First-principles data

Calculations on a neutral vacancy on the barium sublattice (VBa) in BaCu$_2$O$_2$ [No. 141] (Ba-rich limit) with r²SCAN yield a formation energy E$_f$ of 5.28 eV.
Calculations on a neutral vacancy on the sulfur sublattice (VS) in CdInPS [No. 160] (S-rich limit) with r²SCAN+rVV10 yield a formation energy E$_f$ of 3.10 eV.